SiGe (F-43m) with O on 3.12% of the Si sites (7.3×10²⁰ cm⁻³), ordered alloy, periodic array of neutral dopants, at the undoped r2SCAN lattice, site symmetry 3m, no spin-orbit coupling by r2SCAN (remark: not checked against measurements; another form is close in energy, and other methods may prefer it) → shift on doping of the lowest level into which the valence band edge splits -0.121 eV, spectral weight of the lowest level into which the valence band edge splits 81 %, shift on doping of the second-lowest level into which the valence band edge splits 0.606 eV, spectral weight of the second-lowest level into which the valence band edge splits 9 %
cubic Sc2O3 (space group Ia-3, cubic), zirconium dopant on a scandium site adjacent to a nitrogen dopant on an oxygen site, charge -2, C1 symmetry, local vibrational mode: the only one by HSE06 at r²SCAN's lattice (remark: its lab check passed, but had no case like this; may lie within the host's longitudinal optical band) → harmonic wavenumber 731 cm-1
clean Al(111), ordered monolayer of the thiol C10H5F17S (R-SH → RS* + ½ H2, R = 1H,1H,2H,2H-perfluorodecyl), 2.9 molecules per square nanometre, with 1 in the computational cell by rev-vdW-DF2 → number of gauche bonds in the tails 0 per cell, mean number of bonds to the surface 2 per molecule, mean bond length from the molecule's S to the surface's Al 2.46 Å
gas-phase dissociative ionization e⁻ + GaMe2Ph → GaMePh + CH3⁺ + 2 e⁻ by CCSD(T)//ωB97X-D3(BJ) (remark: not checked against measurements) → thermochemical threshold energy at 0 K 13.12 eV
Al(C2H5)* + H* → C2H6* + Al* on NiAl(100) (Al termination) by r²SCAN+rVV10//rev-vdW-DF2 (remark: this method puts whole depositions too far uphill) → reaction energy (each species adsorbed separately) 0.37 eV
short-circuited Pt(111)/wurtzite AlN(0001)/Pt(111) capacitor, 8 cation planes thick, fcc Pt strained to fit the film, single domain, with 1/3 O added for each outermost cation at its top interface by TASK on r²SCAN+rVV10 geometries (remark: not checked against measurements; an electrode reconstructed; an interface reacted) → difference between the polarities in the two interfaces' mean electron barrier (polarized up minus down) -0.69 eV
AlN, sodium dopant on an aluminum site, charge -1, spin 1/2, about Cs symmetry, nucleus: N with 3 Al at 1.88 to 1.91 Å and 1 Na at 2.22 Å, with the most spin by r²SCAN on HSE06 geometries (remark: in a test radical the isotropic part was over 25% off the all-electron value) → isotropic ¹⁴N hyperfine coupling a 40.4 MHz, axial ¹⁴N hyperfine coupling b (A∥ = a + 2b) 33.5 MHz
Si vacancy near the interface of a HfO2/SiO2 stack on Si(110), 6.5 Å inside the Si from Si/SiO2 interface 1 (top (110) face of Si), site with 4 bonds to Si by TASK (remark: one site in one model; a nearby site is lower; a lower state of another sort isn't counted; a broken-symmetry spin state; the same calculation in HSE06 missed its lab check) → effective correlation energy U (charge +1) 0.43 eV, effective correlation energy U (charge 0) 0.60 eV, effective correlation energy U (charge -1) 0.19 eV
amorphous In-Zn oxide (In:Zn = 1:2), O atom (bonded to 2 In and 2 Zn at 2.04 to 2.13 Å), defect-free, quenched sample 5 by r²SCAN with semicore states (remark: such values missed their lab check; a learned potential made the glass) → quadrupole coupling C_Q of ¹⁷O -1.64 MHz
monoclinic HfO2, tin dopant on a hafnium site adjacent to a tin dopant on a hafnium site, charge -1, spin 1/2, about C1 symmetry, nucleus: O with 3 Hf at 2.14 to 2.19 Å and 1 Sn at 2.30 Å, 2.3 Å from the atom with the most spin by DD-PBE0 on HSE06 geometries (remark: this charge is never the stable one) → isotropic ¹⁷O hyperfine coupling a -108 MHz, axial ¹⁷O hyperfine coupling b (A∥ = a + 2b) -13.3 MHz, quadrupole coupling eQVzz/h of ¹⁷O -0.95 MHz, net spin on the atom (in its Voronoi cell) 0.100 electrons
amorphous InGaZnO4 (a-InGaZnO4), In atom (bonded to 5 O; 3.20 Å from the defect) at an O vacancy with one H 2.2 Å away (charge -1; as H on metal; the missing O was bonded to 1 In, 1 Ga and 1 Zn; the metals nearest to the vacant site are In at 1.6 Å, Ga at 1.7 Å, Zn at 2.5 Å, Zn at 2.7 Å and Ga at 3.7 Å) by r2SCAN (remark: such values missed their lab check, which had only other elements; a learned potential made the glass; metals trap two of the electrons, and in HSE06 such forms are almost never as stable as charge +1) → quadrupole coupling C_Q of ¹¹⁵In -224 MHz, field-gradient asymmetry η 0.40
clean Pt(111), O atom (in CH2O; bonded to C, and to 2 Pt of the surface) of the adsorbed product of the step OMe* → H2C=O* + H* (earlier: OMe is adsorbed alone), surface concentration Γ = 0.94 nm⁻² by RPBE ΔSCF on r²SCAN+rVV10 geometries (remark: the program warned about the relaxation's electronic state; the product may have lower forms) → core-level O 1s binding energy (from the Fermi level, calibrated to one measured line) 530.35 eV
amorphous Ga-Zn mixed oxide with a molar Ga-to-Zn ratio of 1:5, O atom (bonded to 1 Ga and 3 Zn at 1.93 to 2.07 Å), undefected host, quenched structure no. 6 by LAK on r²SCAN geometries (remark: such values missed their lab check; a learned potential made the glass) → quadrupole coupling C_Q of ¹⁷O 2.25 MHz
H-decorated V_N near the interface of h-BN on 1L MoS2, 1.8 Å into the h-BN from interface 1 by HSE06+D3(BJ) (remark: one site in one model; includes a wider rearrangement of the stack; its depth differs with its charge; not checked against measurements) → binding energy (positive if bound) relative to interstitial H 3.6 Å into the h-BN (Fermi level at mid-gap of monolayer MoS2) 0.33 eV, binding energy (positive if bound) relative to interstitial H 3.6 Å into the h-BN (Fermi level at the CBM of monolayer MoS2) 2.45 eV
amorphous In-Ga mixed oxide with a molar In-to-Ga ratio of 2:1, In atom (bonded to 5 O and 1 H; to 6 O without the defect; 2.12 Å from the defect) at an O vacancy holding one H (charge +1; as H on metal; the missing O was bonded to 2 In and 2 Ga; nearest metals In at 1.9 Å, Ga at 2.0 Å, In at 2.1 Å, Ga at 2.9 Å and Ga at 3.6 Å) by HSE06 on r²SCAN geometries (remark: such values missed their lab check, which had only other elements; a learned potential made the glass; includes a lasting rearrangement of the glass) → quadrupole coupling C_Q of ¹¹⁵In 293 MHz
4H-SiC (space group P63mc, hexagonal), fluorine interstitial defect adjacent to a sulfur dopant on a carbon site, lowest-energy configuration for each charge state by HSE06 (remark: not checked against measurements) → change in formation energy at a hydrostatic volume change of -1.5% (charge +1, Fermi level at the valence band top) 379 meV, change in formation energy at a hydrostatic volume change of +1.5% (charge +1, Fermi level at the valence band top) -367 meV, change in formation energy at -2% biaxial strain in the (001) plane (charge +1, Fermi level at the valence band top) 961 meV, change in formation energy at +2% biaxial strain in the (001) plane (charge +1, Fermi level at the valence band top) -758 meV, change in formation energy at -1% strain under uniaxial stress along [100] in the most favourable orientation (charge +1, Fermi level at the valence band top) 238 meV, change in formation energy at +1% strain under uniaxial stress along [100] in the most favourable orientation (charge +1, Fermi level at the valence band top) -136 meV
the gas-phase dissociative ionization e⁻ + FeCpMe(CO)2 → FeCp(CO)2 + CH3⁺ + 2 e⁻ by r²SCAN-D4//ωB97X-D3(BJ) (remark: not checked against measurements) → thermochemical threshold energy at 0 K 11.89 eV
monoclinic HfO2(010) sandwiched between W(110) electrodes with 5.6 additional O atoms/nm², O atom (bonded to 2 Hf at 2.05 to 2.17 Å and 2 W at 2.08 to 2.34 Å; 2.4 Å from the defect's centre; 1.8 Å into the monoclinic HfO2(010) from the electrode's outer plane) at interstitial H (1.3 Å outside the electrode's outer plane) in a stack by PBEsol ΔSCF on r²SCAN geometries (remark: atoms' shifts narrowly missed their lab check; one small model of the interface; the oxide's binding energies are probably too high) → core-level O 1s binding energy (from the Fermi level, calibrated to one measured line) 531.26 eV
reaction Al(CH3CH(CH2)CH3)3* → Al(CH3CH(CH2)CH3)2* + CH3CH(CH2)CH3* on Al-terminated RuAl(100) precovered with 6.2 CO per nm², cell cross-section 1.61 nm^2 by rev-vdW-DF2 (remark: this method missed its lab check on clean surfaces' barriers; the barrier may be far too high, as the path may not begin at the reactant's lowest pose; the layer rearranges into a higher form than its reference, and a lower one may exist; any barrier to entering the layer is left out; only an estimate, as no saddle converged) → energy of the transition state relative to the gas-phase reactant -0.46 eV
C substituting for Si at the coincidence interface of tetragonal MoSi2(110) with N-terminated wurtzite AlN(000-1), one solute atom per 0.71 nm², matched at 4:9 surface cells, rotated by 0.1°, AlN strained by -2.8% and -3.1% by r2SCAN (remark: this method missed its lab check; an idealized interface, with no sites tried inside the AlN; the conductor would break within itself first; the fracture surfaces are metastable) → Rice-Wang change in the work of separation per solute atom (negative if embrittling) (solute on the MoSi2 fracture surface) -1.31 eV, change in the work of separation per area (solute on the MoSi2 fracture surface) -0.30 J/m²
amorphous In-Ga-Zn-O (In:Ga:Zn = 1:4:1), O atom (bonded to 2 In and 2 Ga at 1.89 to 2.55 Å), undefected host, quenched structure no. 3 by r²SCAN with semicore states (remark: such values missed their lab check; a learned potential made the glass) → quadrupole coupling C_Q of ¹⁷O -3.22 MHz
amorphous Ga-Zn mixed oxide with a molar Ga-to-Zn ratio of 5:1, Zn atom (bonded to 5 O; 2.47 Å from the defect) at an O vacancy (charge 0; the missing O was bonded to 1 Ga and 2 Zn; nearest metals Ga at 1.5 Å, Zn at 1.6 Å, Zn at 2.5 Å, Ga at 3.2 Å and Ga at 3.5 Å) by r2SCAN (remark: not checked against measurements; a learned potential made the glass; with the core hole its sign may differ) → initial-state Zn 1s binding-energy shift (relative to its element's mean in the defect-free film) 0.49 eV, initial-state Zn 1s binding-energy shift (relative to the same atom without the defect) 0.50 eV
aqueous oxidation of the Si-P bond of SiH2(OH)-PH2 (a cluster model of phosphorus-doped silicon) by peracetic acid with HF, 3 further explicit waters, etchant at 1 mol/L, its parts already together, a second alternative to the lowest path found, multistep oxidation by PBE0-D3(BJ)/SMD//B3LYP-D4 (remark: this method missed its lab check; the vibrations don't confirm a saddle) → Gibbs energy barrier at 25 °C (largest rise from the reactants or any minimum reached first) 76.4 kJ/mol
α-cristobalite SiO2(101) with 4.9 single silanols per nm², reaction O-Ni(acac)* + NH3 → O-Ni(NH2)* + Hacac (co-reactant's ligand exchange; following O-H* + Ni(acac)2 → O-Ni(acac)* + Hacac; the grafted Ni is bonded to one O and one OH of the surface), 1.63 nm² cell by RPBE//r²SCAN+rVV10 (remark: not checked against measurements) → adsorption energy before reaction (negative if bound) -0.83 eV, reaction energy (from the separated reactants to the separated products, at the best site found) 0.71 eV
Sb segregant at the Σ3 (111)[1-10] STGB in bcc Mo, areal solute density 1/0.69 nm⁻² by r2SCAN (remark: only its sign was checked against measurements) → Rice-Wang change in the work of separation per solute atom (negative if embrittling) (solute left where the cleavage finds it) -1.86 eV, change in the work of separation per area (solute left where the cleavage finds it) -0.43 J/m²
PtAl2 (space group Fm-3m, cubic), self-supporting film (orientation (110), thickness 1.25 nm), 6-layer slab by RPBE on rescaled r²SCAN geometries → density of states at the Fermi level 0.447 states/(eV atom)
unsupported (0001) film of hexagonal (P-3m1) La2O3, 6 cation layers thick, Lu-doped, 1 Lu for La per 53 Å² cell, dopants in the second cation plane, bare, 2 × 2 lateral supercell, indexing cell 3.9 × 3.9 × 6.1 Å by one-shot HSE06 on r²SCAN+rVV10 orbitals and geometries (remark: not checked against measurements) → solution energy (taking up bixbyite Lu2O3 and giving off hexagonal La2O3) 0.592 eV per Lu
amorphous In-Ga-Zn-O (In:Ga:Zn = 2:3:1), metal with the most spin at an O vacancy holding one H (charge 0; with one electron trapped on metals) by HSE06 on r²SCAN geometries (remark: not checked against measurements; a learned potential made the glass; this method's Ga and In couplings were 30 to 70% too small in two measured radicals; the isotropic part lacks core polarization; such forms are almost never the stable ones; some sites may ionize in a larger cell; some sites have a separate and much higher structure than the next lower charge's) → isotropic ⁶⁹Ga hyperfine coupling (mean over 13 sites where that is Ga) 2133 MHz, isotropic ⁶⁹Ga hyperfine coupling (lowest of 13 sites where that is Ga) 860 MHz, isotropic ⁶⁹Ga hyperfine coupling (highest of 13 sites where that is Ga) 3479 MHz, scatter (1σ) of the isotropic ⁶⁹Ga hyperfine coupling (over 13 sites where that is Ga) 965 MHz
gas-phase protolysis Ir(CH2CHCHCH2)Cp + CH3OH → Ir(CH2CHCHCH2)(CH3O) + CpH by PBE0-D3(BJ)//ωB97X-D3(BJ) (remark: the same calculation in ωB97M-V missed its lab check on transition metals' reaction enthalpies) → reaction enthalpy at 298 K 175.8 kJ/mol
amorphous In-Zn mixed oxide with a molar In-to-Zn ratio of 2:1, O atom (of a hydroxyl; neighbours Zn at 2.06 Å (which has 4 O), In at 2.23 Å (6 O), In at 2.31 Å (6 O); H at 0.980 Å; 0.98 Å from the defect) at interstitial H (charge +1; as a hydroxyl; nearest metals In at 2.6 Å, Zn at 2.6 Å, In at 2.7 Å, In at 3.1 Å and In at 3.2 Å), convolved with a 1 eV broadening function, energies calibrated on the observed peak of ZnO by r²SCAN with a full core hole (remark: not checked against measurements; a learned potential made the glass; includes a lasting rearrangement of the glass) → peak cross-section of the O K-edge absorption (the only peak) 1.29 Mb
gaseous WOCl4(AsH3), name: (arsine)tetrachlorooxotungsten by G0W0@ωB97X-D3(BJ)//ωB97X-D3(BJ) (remark: not checked against measurements) → binding energy of occupied level 13 (counted from the highest, with levels of like energy grouped) 21.8 eV, binding energy of occupied level 14 (counted from the highest, with levels of like energy grouped) 24.9 eV, binding energy of occupied level 15 (counted from the highest, with levels of like energy grouped) 25.5 eV, binding energy of occupied level 16 (counted from the highest, with levels of like energy grouped) 29.3 eV
beta-Ga2O3 (space group C2/m), Mo on Ga's site, on the Ga site with 6 O neighbours at a mean 2.00 Å, net spin 0 μB at charge +3 and 1 μB at charge +2, in a metastable form at charge +3 by DD-r²SCAN (remark: such values missed their lab check) → emission width at 0 K (electron capture at charge +3) 0.54 eV